unimolecular rate theory on CCSD(T)//PBE0-D3(BJ) run on gaseous RhF6, p = 10 Pa, p(N2) = 100 Pa (remark: the same calculation in ωB97M-V missed its lab check on main-group rates; faster routes may be missing; the program warned about an electronic state) finished: log10 of the upper limit to the total single-step unimolecular decomposition rate in s⁻¹ at 100 °C = -6.2, log10 of the upper limit to the total single-step unimolecular decomposition rate in s⁻¹ at 200 °C = -1.9, log10 of the upper limit to the total single-step unimolecular decomposition rate in s⁻¹ at 300 °C = 0.7, log10 of the upper limit to the total single-step unimolecular decomposition rate in s⁻¹ at 400 °C = 2.3, temperature at which the upper bound on the total single-step unimolecular decomposition rate constant reaches 0.01 s⁻¹ = 200 °C
unimolecular rate theory on CCSD(T)//PBE0-D3(BJ) run on gaseous CuO, p = 10 Pa, p(N2) = 100 Pa (remark: the same calculation in ωB97M-V missed its lab check on main-group rates; a large T1 diagnostic; the program warned about an electronic state) finished: log10 of the upper limit to the total single-step unimolecular decomposition rate in s⁻¹ at 100 °C = -31.0, log10 of the upper limit to the total single-step unimolecular decomposition rate in s⁻¹ at 200 °C = -23.0, log10 of the upper limit to the total single-step unimolecular decomposition rate in s⁻¹ at 300 °C = -17.8, log10 of the upper limit to the total single-step unimolecular decomposition rate in s⁻¹ at 400 °C = -14.2